First-principles data

| Compound | Space group | Case | Functional | Remark | Energy of formation [eV] |
|---|---|---|---|---|---|
| Ta3W4Mo | R3, #146 | neutral W-on-Ta antisite defect (WTa), 32-atom supercell, elemental reference states | r²SCAN+rVV10 | - | 0.16 |
| PdNi3Ga3Al | R3, #146 | neutral interstitial C atom (C(i)), 32-atom supercell, elemental reference states | DFT (LDA) | doubtful: it includes the strain energy of another functional's geometry | 2.68 |